Computed values

| crystal | space group | system | method | remark | hole mass (harmonic mean over directions) [m_e] |
|---|---|---|---|---|---|
| C₅H₅NO₃S | P2₁/c, No. 14 | P = 4 GPa | DFT (LDA) | doubtful | 6.316 |